Simulation summary

rev-vdW-DF2 run on orthorhombic K₂Li₂TiTe₄ in C222, No. 21 finished: mh* (harmonic average over directions) = 0.583 m0
r²SCAN+D3(BJ) run on tetragonal Ba₂Al₂O₅ in I4̄2m, No. 121 finished: E_f = -3.1 eV per atom
HSE06 hybrid DFT run on triclinic MgZnSi₂Sb₃P in P1, No. 1, uniaxial strain ε = +1.6% along [001] finished: lattice parameter a = 5.975 Å, unit cell dimension b = 6.079 Å, c lattice constant = 7.228 Å, D_calc = 4.245 g/cm³, mean nearest-neighbour distance = 2.448 Å, shortest Si–neighbor distance in the first coordination shell = 2.294 Å
PET-OMat-S (machine-learned potential) run on orthorhombic V₅Si in Cmmm, No. 65 finished: E_f = -0.3 eV per atom
r2SCAN meta-GGA run on tetragonal ordered MgS₀.₅Se₀.₅ in P4̄m2, No. 115, uniaxial strain ε = -1.2% along [001] finished: calculated VBM–CBM gap = 3.5 eV
BEEF-vdW run on tetragonal Pt₄Pd₆LiNi in I4/mmm, No. 139 finished: net spin moment = 0.3 μB per atom
DD-r²SCANH run on orthorhombic GdBr₂I in Cmcm, No. 63 finished: calculated VBM–CBM gap = 3.7 eV
MGGAC run on rhombohedral RbTlSe in R3m, No. 160 finished: mh* (harmonic average over directions) = 1.020 m0